{"compound": "PdZn5 (110)", "space_group": "Amm2", "system": "4.6 Å slab", "method": "r2SCAN", "work function φ [eV]": 4.45}
{"compound": "NiOTe", "space_group": "P4/nmm", "system": "N dopant on an O site (N_O), doped with 25% nitrogen", "method": "vdW-DF3-opt2", "electronic density of states near the Fermi level (within about 0.4 eV) [states/eV per atom]": 0.690}